In-doped wurtzite ZnO with In on 4.17% of cation sites and charge-compensating vacancies on 2.08% of cation sites (stress-free, one quasi-random Zn45In2O48 cell, uniform polarization reversal through the layered hexagonal structure) was studied in HSE06 on r2SCAN+rVV10 geometries, where its calculated band gap (at the transition state) equals 2.54 eV. The etch step (*O)3Si(CH3) + HF(g) + NH3(g) → (*O)3SiF + CH4(g) + NH3(g) (HF replacing CH3, with NH3 as the proton's relay) on amorphous SiO2 slab with 4.1 Si-bound CH3 groups per nm² of surface (at the Si that starts bonded to O at 1.62, O at 1.64, O at 1.67 and C at 1.85 Å, whose 1.85 Å bond breaks, 1.45 nm² cell) was studied in r2SCAN+rVV10 (remark: one patch of a glass that a learned potential made; one site of one small amorphous model), where its calculated gap of the thin slab with its surface states (before the step) equals 6.14 eV and its calculated gap of the thin slab with its surface states (at the transition state) equals 5.54 eV.